LaMn3Rh4O12 (Im-3) by r2SCAN+U -> m_e* 1.10 mₑ
Rb2NaLuCl6 (Fm-3m) by r2SCAN+rVV10 -> m_e* 0.59 mₑ
C8H7BrO (Cc) by r2SCAN+rVV10 -> m_e* 20.00 mₑ
K2UMoO6 (I4/mmm) by r2SCAN+U -> m_e* 1.90 mₑ